DFT results

| Formula | Space group | Case | Theory | γ_(021) for the most stable termination [J/m2] |
|---|---|---|---|---|
| Y2ZnAl3 | R-3m | face: (0 2 1) | r²SCAN | 1.33 |